* Al4As5Ga (space group R3m, rhombohedral), (11-26) facet: DFT-r2SCAN (remark: may be polar) surface energy 1.04 J/m²
* AsCuOTm (space group P4/nmm, tetragonal): DFT-r2SCAN contrast of the reflectance between polarisations at 555 nm 13 points
* As4CaGd2Th (space group Cmmm, orthorhombic): r2SCAN+rVV10 volume 26.2 Å³ per atom
* FMoO2 (space group P4/mmm, tetragonal): DFT-r2SCAN contrast of the reflectance between polarisations at 555 nm 47 points
* Be2O8Ti3 (space group C2/m, monoclinic): r2SCANh volume 9.3 Å³ per atom
* MoSSe (space group P-3m1, trigonal): r2SCAN+rVV10 density 5.87 g/cm³, energy above competing phases 16 meV/atom, cohesive energy 4.78 eV/atom
* GaPt2S2Sb (space group P2_1, monoclinic), gap: G0W0, wavelength: 248, thickness: 500: r2SCAN with independent particles and G0W0's gap, at long wavelengths long-wave refractive index by independent particles 4.13, long-wave birefringence by independent particles 0.158
* PW (space group I4_1md, tetragonal): the bands' velocities (r2SCAN, with PBEsol's spin-orbit correction) plasma energy in r2SCAN, with any correction for spin-orbit coupling 4.26 eV
* AsIn3MgSe4 (space group R3m, rhombohedral): r2SCAN+rVV10 (remark: without LO-TO splitting) highest zone-center phonon frequency 310 cm⁻¹
* VWTc2 (space group Fm-3m): DFT-r2SCAN bulk modulus 283 GPa
* B8DyNi2Pa (space group Imm2, orthorhombic): DFT-r2SCAN highest vibration at Γ, without the longitudinal shift 1140 cm⁻¹, lowest optical vibration 112 cm⁻¹, root-mean-square frequency of the vibrations 549 cm⁻¹
* Cs2GaInTe4 (space group C2/c, monoclinic), temperature: 300: Boltzmann equation in PET-MAD, on a structure that the potential relaxed and DFT didn't share of the lattice thermal conductivity that is tunnelling between modes at 300 K by the Boltzmann equation in a learned potential 42.15 %, share of the heat-carrying phonons' scattering that is by four-phonon collisions at 300 K by the Boltzmann equation in a learned potential 16.7 %, free path beyond which half of the heat is carried at 300 K by the Boltzmann equation in a learned potential 13.8 nm, lattice thermal conductivity along a at 300 K by the Boltzmann equation in a learned potential 0.29 W/(m K), lattice thermal conductivity along b at 300 K by the Boltzmann equation in a learned potential 0.29 W/(m K), lattice thermal conductivity along c at 300 K by the Boltzmann equation in a learned potential 0.17 W/(m K)
* MgCu2Ge (space group Pnma): DFT-r2SCAN net magnetic moment 0.00 μB per atom
* Al3Mg (space group P4/mmm, tetragonal): DFT-r2SCAN volume 17.3 Å³ per atom
* NbO-type MoN, (110) facet: DFT-r2SCAN surface energy 1.92 J/m²
* Co4LuY (space group Immm, orthorhombic), non-spin-polarized: DFT-r2SCAN density 8.48 g/cm³, cohesive energy 4.46 eV/atom, states at Fermi level 2.366 per eV per atom